Simulation summary

hexagonal InGaS₂ (P-6m2), neutral S vacancy defect (Vac(S)) (next to 3 In), 32-atom cell, μi = μi(pure element)
functional: r2SCAN+D3(BJ)
remark: doubtful: it includes the strain energy of another functional's geometry
energy of formation: 2.36 eV

2H-SiC (P63mc), (11-20) surface, 6.2 Å film, hydrogen-capped
functional: HSE06@PBE
computed direct band gap: 4.435 eV
experiment: bulk SiC (3C, F-43m): smallest direct gap = 6.0 eV (298 K)

tetragonal RbFe₂As₂(101) slab (I4/mmm), slab thickness = 10.7 Å
functional: DFT-PBEsol
remark: doubtful
surface energy: 0.98 J m⁻²

rutile magnesium fluoride (P4₂/mnm), Sb atom occupying a Mg lattice site (Sb(Mg)), 1-in-8 doping, with +1.5% equibiaxial strain parallel to (001)
functional: AM05
computed max. energy gap near EF: 3.405 eV
computed energy gap between occupied and unoccupied states: 0.638 eV
experiment: undoped MgF2 (P42/mnm): band gap = 12.2 eV

HfTiS₄, neutral Hf antisite on the Ti site (Hf(Ti)) in a sheet, 36-atom simulation cell
functional: optB86b-vdW
EA: 5.74 eV

monoclinic Pd₂Se₃S (P2₁)
functional: rVV10
density of states N(E) averaged over approximately EF ± 0.4 eV: 0.221 states/eV per atom

monoclinic In₅Ga₂P₇ (Cm), Pb atom occupying an In lattice site (Pb(In)) (site 3 of 3), substitution level 1/10
functional: PBE+D3(BJ)
remark: doubtful: it includes the strain energy of another functional's geometry
substitution energy: 1.50 eV

Mn2PAs (Pmc21), (010) surface, 11.8 Å film
functional: DFT-PBEsol
density of states N(E) averaged over approximately EF ± 0.2 eV: 0.613 states/eV per atom
spin polarisation near the Fermi level: -6.11 %
largest single-site spin moment (m_max): 2.792 μ_B

orthorhombic Hf₃Ti₅N₄ (Amm2)
functional: PET-OMat-S (machine-learned potential)
compression modulus: 192 GPa

InGaSbAs (R3m), Sn substituting for In, 1 in 7
functional: DFT-PBEsol
remark: doubtful
density of states N(E) averaged over approximately EF ± 0.4 eV: 0.179 states/eV per atom

trigonal InAlAsSb(11-20) slab (P3m1), slab thickness = 8.6 Å
functional: MACE-MPA-0 (machine-learned potential)
surface energy: 0.44 J m⁻²

hexagonal lutetium (Lu) (P6₃/mmc), (0001)-oriented surface, slab thickness = 10.7 Å
functional: DFT-PBE
surface energy: 1.17 J m⁻²

Pb2ZrTiO6 (P4mm), N substituting for O (next to 1 Zr), 1 in 24
functional: DFT (r2SCAN)
remark: doubtful: it includes the strain energy of another functional's geometry
substitution energy: 5.42 eV

Bi2Te3 (R-3m), sheet, 1 layer
functional: PBE+D3(BJ)
computed direct band gap: 1.302 eV
experiment: bulk Bi2Te3 (R-3m): smallest direct gap = 0.18 eV

graphite (C) (P63/mmc), sheet, 3 layers
functional: vdW-DF-cx
cleavage energy: 0.51 J m⁻²

NbSSe, Br atom occupying a Se lattice site (Br(Se)) in a sheet, Br doping level: 25%
functional: DFT-PBEsol
remark: doubtful
work function: 5.78 eV